Task: estimate the HSE06 result for HfVO4 (space group C2/m, monoclinic).
Answer: max abs(m) in V atomic spheres 0.73 Bohr magnetons

Q: What does r2SCAN give for Sr6In5 (space group Immm, orthorhombic)?
A: The worst-axis resistivity scaling figure of merit ρ0 × λ is 51.8 ×10⁻¹⁶ Ω m² and the transport spin polarization Pt is -53 %.

Task: estimate the HSE06 result for LiBaScTe3 (space group Cmcm).
Answer: calculated electronic band gap 1.27 eV

Q: What does r2SCAN give for Zn2SnSiN4 (space group I-4)?
A: The K/μ is 1.95, the longitudinal wave speed cL is 7.18 km s⁻¹, the S-wave velocity VS is 3.96 km s⁻¹, the Debye velocity is 4.41 km s⁻¹, the Debye temperature θD is 578 K and the κph,min is 1.6 W/m·K.

Q: What does r2SCAN+rVV10 give for Rb2LiGdBr6 (space group Fm-3m)?
A: The NN Li–Br separation is 2.67 Å, the NN Gd–Br separation is 2.79 Å and the NN Rb–Br separation is 3.86 Å.

Q: What does r2SCAN give for RhPd2Zn3Ga3 (space group P-62m)?
A: The number of electrons in occupied 4d states per Rh atom is 8.4, the rhodium 4d band centre (filled states only, Fermi level at zero) is -2.93 eV, the number of electrons in occupied 4d states per Pd atom is 9.4, the palladium 4d band centre (filled states only, Fermi level at zero) is -3.51 eV, the number of electrons in occupied 3d states per Zn atom is 10 and the zinc 3d band centre (filled states only, Fermi level at zero) is -7.58 eV.

Q: What does r2SCAN give for Rb3AuPb4 (space group Pmmn)?
A: The elastic modulus c11 is 24.5 GPa, the elastic modulus c12 is 8.2 GPa, the elastic modulus c13 is 8.2 GPa, the elastic modulus c22 is 18.6 GPa, the elastic modulus c23 is 6.2 GPa and the elastic modulus c33 is 49.3 GPa.

Task: estimate the r2SCAN result for YNiRu2Ga4 (space group R-3m).
Answer: elastic modulus c11 250 GPa, elastic modulus c12 114 GPa, elastic modulus c13 81.5 GPa, elastic modulus c33 158 GPa, elastic modulus c44 60.6 GPa and elastic modulus c14 -32.3 GPa